Within DFT (PBEsol), FrHBr2 in C2/m is found to have a pressure coefficient of the mean refractive index of 116.38 10⁻³ per GPa, a highest photoelastic stress coefficient of 81.55 per TPa and a maximum acousto-optical figure of merit n⁶p²/(ρv³) for longitudinal sound waves of 340.58 10⁻¹⁵ s³/kg.